SrCaTi$_{2}$O$_{6}$ in #121; DFT-HSE06; computed band gap E$_{g}$ 3.65 eV
Mg$_{9}$LaSc$_{2}$ in #12, neutral vacancy on the Mg sublattice (10-fold site), 36-site supercell, all Δμ = 0 relative to the elemental phases; DFT-r2SCAN; ΔE$_{f}$ 1.14 eV
MgCdZnS$_{3}$ in #8, substitutional Ga impurity at the Cd site, 25% Ga doping; DFT-r2SCAN; computed maximum gap around the Fermi energy 2.164 eV; computed energy separation between the highest filled and lowest empty states 0.000 eV
RbKCl$_{2}$ in #225, (110) face, film 5.4 angstroms in thickness; DFT-PBEsol; computed E$_{g}$ (direct) 4.292 eV
KNaPdSe$_{2}$ in #36, (110) face, film 14.3 angstroms in thickness; DFT-r2SCAN (remark: doubtful: it includes the strain energy of another functional's geometry); surface energy per unit area 0.87 J m⁻²
ScAg$_{4}$ in #87, (110) face, film 4.6 angstroms in thickness; AM05 (remark: doubtful: it includes the strain energy of another functional's geometry); surface energy per unit area 1.40 J m⁻²
Sc10Ga3Sb3 in P-62m; DFT-r2SCAN; a-axis lattice constant 8.205 Å; c-axis lattice parameter 6.009 Å
CuZnAs in #164, (0001) face, film 14.4 angstroms in thickness; DFT-r2SCAN; surface energy per unit area 0.55 J m⁻²
TaW$_{3}$N$_{4}$ in #187, (11$\bar{2}$0) face, film 4.3 angstroms in thickness; DFT-HSE06; density of electronic states g(E) within roughly 0.2 eV on either side of the Fermi level 0.380 states/eV per atom
Ba3Sr in Cmcm, (001) surface, 3.4 Å film; r²SCAN+SOC (remark: doubtful: it includes the strain energy of another functional's geometry); surface energy per unit area 0.38 J m⁻²
Li$_{2}$TeF$_{6}$ in #162; DFT-HSE06; computed E$_{g}$ (direct) 5.594 eV; m$_{h}$* (harmonic average over directions) 1.358 m_0
L12 TiIr3 in Pm-3m, (111) surface, 11.1 Å film; OFR2; density of electronic states g(E) within roughly 0.2 eV on either side of the Fermi level 0.995 states/eV per atom
Ag$_{9}$Cu$_{3}$Sn$_{4}$ in #6; OFR2 (remark: doubtful: the k-mesh, or the interpolation on it, may be too coarse); density of electronic states g(E) within roughly 0.4 eV on either side of the Fermi level 0.292 states/eV per atom
CoPt$_{2}$Ni$_{3}$ in #164, (10$\bar{1}$0) face, film 6.8 angstroms in thickness; r²SCAN+rVV10 (remark: doubtful: it includes the strain energy of another functional's geometry); surface energy per unit area 2.35 J m⁻²
La$_{6}$InGe$_{2}$ in #189; DFT-HSE06; computed band gap E$_{g}$ 0.00 eV
TiS2 in R3m; HSE06+D3(BJ); computed E$_{g}$ (direct) 1.709 eV
Ga2AlNAs2 in P3m1; DFT-r2SCAN; density of electronic states g(E) within roughly 0.4 eV on either side of the Fermi level 0.075 states/eV per atom
Zr$_{3}$ScCo$_{8}$Al$_{4}$ in #221; DFT-PBEsol; bulk elastic modulus 161 GPa
Ga4AlN3P2 in C2, (100) surface, 3.8 Å film; optB88-vdW; ionization potential (IP) 4.86 eV
ScMnRh$_{2}$ in #225, substitutional Au impurity at the Rh site, substitution level 1/16; DFT (LDA); density of electronic states g(E) within roughly 0.4 eV on either side of the Fermi level 0.510 states/eV per atom; near-E$_{F}$ spin polarization 31.88 %; largest atomic spin magnetic moment 3.606 μ_B
Cd$_{4}$HgSe$_{5}$ in #119, (100) face, film 4.3 angstroms in thickness; DFT (LDA); ionization potential (IP) 5.80 eV
La$_{3}$Pt$_{2}$Si$_{4}$ in #12; DFT-PBEsol (remark: without LO-TO splitting); highest-frequency Γ mode without LO–TO splitting 388 cm⁻¹
As4S3Te3 in Cm, sheet, 1 layer; HSE06@PBE; computed E$_{g}$ (direct) 1.576 eV
aluminum tetraoxycarbide in #36, (010) face, film 8.6 angstroms in thickness; DFT-r2SCAN; EA 4.86 eV
LaAu$_{2}$ZnGa in #119; DFT-PBEsol (remark: without LO-TO splitting); highest-frequency Γ mode without LO–TO splitting 182 cm⁻¹
RbTlClBr in #123, neutral interstitial Rb, 32 atoms/cell; r²SCAN+rVV10; net spin magnetisation per cell 1 μ_B; largest atomic spin magnetic moment 0.101 μ_B
Sr$_{2}$Fe$_{2}$OSe$_{2}$F$_{2}$ in #139, (100) face, film 4.0 angstroms in thickness; DFT-r2SCAN; largest atomic spin magnetic moment 3.388 μ_B
CaNi$_{4}$AsP$_{2}$ in #123; PBEsol+DMFT; largest paramagnetic-state d-shell local moment at long times 0.073 μ_B; max. d-shell μ$_{inst}$ 0.980 μ_B
platinum ditelluride in #164, substitutional Ni impurity at the Pt site, substitution level 1/9; DFT-r2SCAN; a-axis lattice constant 4.026 Å; c-axis lattice parameter 5.529 Å; average bond length at the dopant site (6 nearest neighbors) 2.627 Å; atomic volume change ΔΩ/Ω$_{0}$ -1.048 %
BeCu$_{2}$I$_{4}$ in #121, (101) face, film 21.0 angstroms in thickness; DFT-PBEsol; surface energy per unit area 0.14 J m⁻²
Pt$_{4}$In in #15, substitutional Zn impurity at the In site, substitution level 1/6; optB88-vdW (remark: doubtful: it includes the strain energy of another functional's geometry); substitutional energy 0.17 eV
rutile vanadium dioxide, substitutional Ru impurity at the vanadium site, 12.5% Ru doping; DFT-r2SCAN (remark: doubtful); a-axis lattice constant 4.569 Å; c-axis lattice parameter 2.825 Å; average bond length at the dopant site (6 nearest neighbors) 1.996 Å; atomic volume change ΔΩ/Ω$_{0}$ 1.100 %